First-principles data

## amorphous InGaZnO4 of low density (5.24 g/cm³), O atom (bonded to 2 In and 1 Ga at 1.89 to 2.22 Å), defect-free, quenched sample 1
DFT-r2SCAN results
remark: such values missed their lab check; a learned potential made the glass
quadrupole coupling C_Q of ¹⁷O: 5.34 MHz
field-gradient asymmetry η: 0.25